Calculated properties

| formula | system | theory | CBM depth below vacuum [eV] |
|---|---|---|---|
| CuCl2 | 2D form, -1.2% uniaxial strain in its plane, at right angles to a shortest lattice vector | PBEsol | 6.35 |